Computed values

With r²SCAN+rVV10, we obtain for Bi5ZnK6 (space group Pmmn) a rigidity modulus of 9 GPa and a tensile modulus of 23 GPa.
Calculations on Lu3PtAl3Ge2 (space group P-62m) with r²SCAN+rVV10 yield a rigidity modulus of 69 GPa and a tensile modulus of 171 GPa.
With r²SCAN+rVV10, we obtain for Cd3MgTe4 (space group P-43m) a rigidity modulus of 13 GPa and a tensile modulus of 36 GPa.
Calculations on Al2Ba3P4 (space group Pnma) with r2SCAN yield a rigidity modulus of 26 GPa and a tensile modulus of 65 GPa.
Calculations on Al3RuHf2 (space group P63/mmc) with r2SCAN yield a rigidity modulus of 101 GPa and a tensile modulus of 249 GPa.
Calculations on Fe3ScSi2 (space group Pmmn) with r2SCAN yield a rigidity modulus of 73 GPa and a tensile modulus of 187 GPa.
With r2SCAN, we obtain for CdAg2SiTe2Se2 (space group P1) a rigidity modulus of 14 GPa and a tensile modulus of 39 GPa.
With r²SCAN+rVV10, we obtain for CdHg2Se2S (space group Imm2) a rigidity modulus of 13 GPa and a tensile modulus of 37 GPa.